Task: estimate the RPBE result for C diffusion along the coincidence interface of Mo(110) with N-terminated wurtzite AlN(000-1) (lattices matched 6:5 by surface cells, in-plane rotation 19.5°, AlN lattice strained to fit by 1.4% and -0.6%) (remark: the same calculation in r2SCAN missed its lab check; an idealized interface; some host atoms leave their sites in the lowest form).
Answer: Q ∥ [-111] (incl. any defect formation) 1.86 eV, Q ∥ [1-12] (incl. any defect formation) 1.86 eV, activation energy in the easiest direction minus the bulk value 0.62 eV and E_a,gb(min) − E_a,bulk + ΔE_seg -0.56 eV

Task: estimate the r²SCAN+rVV10//rev-vdW-DF2 result for Al(CH3)F2/RuAl(110) with mixed Al/Ru termination (remark: the same calculation in rev-vdW-DF2 missed its lab check; the slab's lower magnetic state isn't used).
Answer: ΔE_ads (negative for stable adsorption) -2.01 eV and formation energy referenced to solid Al and gas-phase CH4, HF and H2 -4.03 eV

Task: estimate the HSE06 on r²SCAN geometries result for an O atom (neighbours Ga at 1.81 Å (which has 4 O), Zn at 2.06 Å (5 O), In at 2.23 Å (6 O), In at 2.31 Å (6 O); 2.72 Å from the defect) at an O vacancy (charge +2; the missing O was bonded to 1 In, 2 Ga and 1 Zn; nearest metals Zn at 2.4 Å, Ga at 2.5 Å, In at 2.8 Å, Ga at 2.9 Å and Ga at 3.5 Å) in amorphous indium gallium zinc oxide with an atomic ratio of In:Ga:Zn = 3:2:1 (remark: such values missed their lab check; a learned potential made the glass).
Answer: nuclear quadrupole coupling constant C_Q of ¹⁷O 2.81 MHz and η_Q 0.42

Task: estimate the binary-encounter-Bethe (BEB) theory on G0W0 levels//ωB97X-D3(BJ) result for gaseous HONO (name: nitrous acid) (remark: not checked against measurements).
Answer: total EI cross section (12 eV) 0.0203 Å², total EI cross section (15 eV) 0.254 Å², total EI cross section (20 eV) 0.967 Å², total EI cross section (30 eV) 2.47 Å², total EI cross section (50 eV) 4.08 Å² and total EI cross section (70 eV) 4.70 Å²

Q: What does r²SCAN with HSE06 band edges give for Li_Al in ordered In0.25Al0.75P (P-43m, cubic) (ordered phase of the alloy) (remark: a further charge may be stable)?
A: The highest stable charge q is 4 e and the lowest stable defect charge state is -2 e.

Q: What does optB88-vdW on rev-vdW-DF2 geometries give for an ordered monolayer of the carboxylic acid C5H10O2 (R-COOH → RCOO* + H*, R = butyl, H* on a surface anion) on bare AlN(10-10) (4.32 molecules per nm², 2 per cell) (remark: not checked against measurements)?
A: The average reaction energy per adsorbate (uncoated surface and gas as reference, negative = favourable) is -4.48 eV.

Q: What does HSE06 on r²SCAN geometries give for an O atom (bonded to 3 Ga; 3.41 Å from the defect) at interstitial H (charge -1; as a hydroxyl; nearest metals Ga at 2.5 Å, Ga at 2.6 Å, Ga at 3.1 Å, Ga at 3.1 Å and Ga at 3.2 Å) in amorphous form of Ga2O3 (remark: such values missed their lab check; a learned potential made the glass; metals trap two of the electrons; includes a lasting rearrangement of the glass)?
A: The nuclear quadrupole coupling constant C_Q of ¹⁷O is 5.19 MHz.

Q: What does PBEsol on HSE06 geometries give for the Sn_Ga-Mn_Ga complex in wurtzite GaN (P63mc, hexagonal) (charge +1, spin 2, about C1 symmetry, nucleus: Ga with 4 N at 1.94 to 1.95 Å, 3.11 Å from the atom with the most spin)?
A: The nuclear quadrupole coupling constant (NQCC) of gallium-69 is -3.59 MHz and the N↑ − N↓ in the atom's Voronoi cell is 0.015 electrons.